{"formula": "lead zirconate titanate 50/50 (Pb2ZrTiO6)", "sg": "R3m", "xc": "rSCAN", "remark": "doubtful: it includes the strain energy of another functional's geometry", "ΔE relative to Pmm2 [meV per atom]": -0.93}